DFT results

Q: What does HSE06+D3(BJ) give for an O dangling bond (backed by two Hf) with Cl in place of the O near the interface of amorphous HfO2 on monolayer WSe2 (z = 1.1 Å into amorphous HfO<sub>2</sub>, with z = 0 at interface 1) (remark: one site in one model; not checked against measurements)?
A: The passivation reaction energy (negative if exothermic) exchanging atoms with Cl2 molecules and O2 molecules (Fermi level at mid-gap of monolayer WSe2) is 0.89 eV.